First-principles data

transition-state theory on rev-vdW-DF2//r²SCAN+rVV10 run on clean molybdenum (110) surface, MoO2Cl2 adsorbed on a full inhibitor layer of octylphosphonic acid (bound by OctPO3H2 → PC8H18O3* + ½ H2; 5.9 per nm²), less one molecule per cell,, 1.54 nm² supercell (remark: not checked against measurements; it binds more strongly between the inhibitors; the reference layer relaxed to a lower form; with estimated vibrations) finished: Arrhenius activation energy of molecular desorption (400 °C) = 0.61 eV, log10 of the rate constant of molecular desorption in s⁻¹ (250 °C) = 10.5, log10 of the rate constant of molecular desorption in s⁻¹ (400 °C) = 11.8, log10 of the rate constant of molecular desorption in s⁻¹ (550 °C) = 12.6
transition-state theory on rev-vdW-DF2//r²SCAN+rVV10 run on (2×1)-O/W(110) with 1/2 ML of O at 3-fold sites, MoOCl4 adsorbed, 1.13 nm² supercell (remark: not checked against measurements; a structure isn't fully relaxed; includes a rearrangement of the surface) finished: Arrhenius activation energy of molecular desorption (250 °C) = 2.36 eV, log10 of the rate constant of molecular desorption in s⁻¹ (150 °C) = -9.6, log10 of the rate constant of molecular desorption in s⁻¹ (250 °C) = -4.2, log10 of the rate constant of molecular desorption in s⁻¹ (350 °C) = -0.5, log10 of the rate constant of molecular desorption in s⁻¹ (450 °C) = 2.1